Calculations on double perovskite strontium aluminum tantalate in Fm-3m with r2SCAN+rVV10 yield a heat of formation of -3.44 eV atom⁻¹.

With r2SCAN, we obtain for LaAg(CO3)2 in R3 a heat of formation of -1.93 eV atom⁻¹.

With r2SCAN+rVV10, we obtain for BiHgSbS4 in Cm a heat of formation of -0.30 eV atom⁻¹.

Calculations on CuMnInSe2 in Cm with r2SCAN yield a heat of formation of -0.51 eV atom⁻¹.

Calculations on SnI2Cl6 in Imm2 with rev-vdW-DF2 yield a heat of formation of -0.64 eV atom⁻¹.

With r2SCAN, we obtain for Cs3Cd4As4 in Pmm2 a heat of formation of -0.44 eV atom⁻¹.

Calculations on BaSb2O4 in P21/m with r2SCAN yield a heat of formation of -1.99 eV atom⁻¹.

With r2SCAN+rVV10, we obtain for SrMgNiH4 in P213 a heat of formation of -0.51 eV atom⁻¹.

With r2SCAN, we obtain for KNb4O6 in P4/mmm a heat of formation of -2.48 eV atom⁻¹.

Calculations on PbIBr (lead bromide iodide) in Pnma with r2SCAN+rVV10 yield a heat of formation of -0.90 eV atom⁻¹.

Calculations on LiCu3Zn2 in P-3m1 with r2SCAN yield a heat of formation of -0.11 eV atom⁻¹.

With r2SCAN+rVV10, we obtain for Tl2AsF5 in Fmm2 a heat of formation of -2.07 eV atom⁻¹.

Calculations on Y2O2(CO3) in Cmcm with r2SCAN+D4 yield a heat of formation of -3.10 eV atom⁻¹.

With r2SCAN, we obtain for double perovskite Ca2TiSiO6 a heat of formation of -3.28 eV atom⁻¹.

With r2SCAN, we obtain for Hf6RuAl2 in P-62m a heat of formation of -0.38 eV atom⁻¹.

When NiTiO3 (R-3) is measured, the formation enthalpy is -1201 kJ/mol (298 K). Calculations on ilmenite-type nickel titanate with r2SCAN+U yield a heat of formation of -2.48 eV atom⁻¹.

With r2SCAN, we obtain for Na6H2TeS in Fm-3m a heat of formation of -0.79 eV atom⁻¹.

With r2SCAN, we obtain for ZnCN2 (zinc cyanamide) in Cmc21 a heat of formation of -0.14 eV atom⁻¹.

Calculations on HoTl in Pm-3m with r2SCAN yield a heat of formation of -0.43 eV atom⁻¹.

Calculations on Ti2Sn in P63/mmc with r2SCAN yield a heat of formation of -0.37 eV atom⁻¹.

With r2SCAN, we obtain for BaTiOF4 in C2 a heat of formation of -3.83 eV atom⁻¹.

Measurements on CdBr2 (R-3m) find a formation enthalpy of -316 kJ/mol, or -1.09 eV/atom (298 K). Calculations on CdBr2 (cadmium bromide) in P-3m1 with r2SCAN+rVV10 yield a heat of formation of -1.05 eV atom⁻¹.

With r2SCAN+rVV10, we obtain for LiBr3·H2O in Cm a heat of formation of -0.94 eV atom⁻¹.

With r2SCAN, we obtain for Sr7Ge2Te2S7 in P3m1 a heat of formation of -1.89 eV atom⁻¹.

With PBE, we obtain for Pd2Sn in P63/mmc a heat of formation of -0.50 eV atom⁻¹.

Measurements on Cd(SCN)2 (phase not stated) find a formation enthalpy of 12.43 kcal/mol (298 K). With r2SCAN, we obtain for Cd(SCN)2 in Pm a heat of formation of 0.11 eV atom⁻¹.

With r2SCAN, we obtain for Rb2WO4 in Cmcm a heat of formation of -2.35 eV atom⁻¹.

Calculations on Tl2GeF6 (thallium hexafluorogermanate) in P-3m1 with HSE06 yield a heat of formation of -2.35 eV atom⁻¹.

Calculations on BaPbLaF7 in Imm2 with r2SCAN yield a heat of formation of -3.79 eV atom⁻¹.

With r2SCAN+rVV10, we obtain for AcBrCl2 in Cmcm a heat of formation of -2.77 eV atom⁻¹.

Calculations on RbAuS2 in P4/mbm with r2SCAN+rVV10 yield a heat of formation of -0.70 eV atom⁻¹.

With r2SCAN+rVV10, we obtain for Sr3Sc2O5I2 in I213 a heat of formation of -3.03 eV atom⁻¹.